Within PW91, ordered Ga0.5Al0.5As0.5Sb0.5 in Pmm2 is found to have a ΔE_f of -0.29 eV per atom.

perovskite KFeF3 was studied in DFT-PBEsol, where its ΔE_f equals -2.25 eV per atom.

Within r2SCAN+D3(BJ), SnCdO2 in P4mm is found to have a ΔE_f of -1.15 eV per atom.

WSiGe in P3212 was studied in DFT (LDA) (remark: doubtful: it includes the strain energy of another functional's geometry), where its ΔE_f equals -0.12 eV per atom.

InAl5N6 in P3m1 was studied in DFT-r2SCAN (remark: doubtful: it includes the strain energy of another functional's geometry), where its ΔE_f equals -1.29 eV per atom.

Within PET-OMAD-S (machine-learned potential), TiWN2 in P-6m2 is found to have a ΔE_f of -1.12 eV per atom.

BNbC2 in P63mc was studied in DFT-PBEsol, where its ΔE_f equals 0.54 eV per atom.

GaSn2N in P63/mmc was studied in DFT-PBE, where its ΔE_f equals 0.33 eV per atom.

Within MACE-MPA-0+D3(BJ) (machine-learned potential), cubic PbTiO3 in Pm-3m (started as Pmmm) is found to have a ΔE_f of -2.50 eV per atom. Experimentally, PbTiO3 (tetragonal, P4mm) has a formation enthalpy of -1145.2 kJ/mol (298 K).

Within PBE+D3(BJ), Ga2SeS in R3m is found to have a ΔE_f of -0.63 eV per atom.

Within SevenNet-l3i5 (machine-learned potential), Sc6GaN7 in Immm is found to have a ΔE_f of -1.67 eV per atom.

ordered Si0.5Sn0.5 in Fm-3m was studied in DFT-r2SCAN (remark: doubtful: it includes the strain energy of another functional's geometry), where its ΔE_f equals 0.44 eV per atom.

Within PET-OMat-S (machine-learned potential), Ge3Hf3N8 in P-6 is found to have a ΔE_f of -0.75 eV per atom.

Ti4Rh5Ni in P4/mmm was studied in DFT-r2SCAN, where its ΔE_f equals -0.70 eV per atom.

Within DFT-PBEsol, Hf2TiNb4N7 in Imm2 is found to have a ΔE_f of -1.55 eV per atom.

cubic SrVO3 in Pm-3m (spins ferromagnetic) was studied in DFT-r2SCAN (remark: doubtful), where its ΔE_f equals -3.08 eV per atom.